First-principles data

We ran r2SCAN meta-GGA on La2MgAl3 (space group P63/mmc) (remark: metallic, and in good metals electrons carry most of the heat) and found that its Pugh ratio (K/G) is 1.32, its longitudinal sound velocity is 5.28 km/s, its transverse elastic wave velocity v_t is 3.25 km/s, its mean acoustic wave velocity is 3.58 km/s, its T_Debye is 372 K and its minimal lattice thermal conductivity (k_min) is 0.80 W/(m·K).
We ran r2SCAN meta-GGA on CuV₄S₈ (space group F4̄3m, no. 216) (remark: metallic, and in good metals electrons carry most of the heat) and found that its Pugh ratio (K/G) is 3.50, its longitudinal sound velocity is 5.30 km/s, its transverse elastic wave velocity v_t is 2.41 km/s, its mean acoustic wave velocity is 2.72 km/s, its T_Debye is 312 K and its minimal lattice thermal conductivity (k_min) is 0.84 W/(m·K).
We ran r2SCAN meta-GGA on ScHf₂ZrAs₄ (space group P2/m, no. 10) (remark: metallic, and in good metals electrons carry most of the heat) and found that its Pugh ratio (K/G) is 1.76, its longitudinal sound velocity is 5.07 km/s, its transverse elastic wave velocity v_t is 2.88 km/s, its mean acoustic wave velocity is 3.20 km/s, its T_Debye is 351 K and its minimal lattice thermal conductivity (k_min) is 0.82 W/(m·K).
We ran r2SCAN meta-GGA on CaSnO₃ (calcium metastannate) (space group P2₁/c, no. 14) and found that its Pugh ratio (K/G) is 2.54, its longitudinal sound velocity is 6.08 km/s, its transverse elastic wave velocity v_t is 3.09 km/s, its mean acoustic wave velocity is 3.46 km/s, its T_Debye is 440 K and its minimal lattice thermal conductivity (k_min) is 1.2 W/(m·K). In experiments on CaSnO3 (orthorhombic, Pnma), the longitudinal speed of sound is 6.97 km/s (polycrystal) and the transverse speed of sound is 4.02 km/s (polycrystal).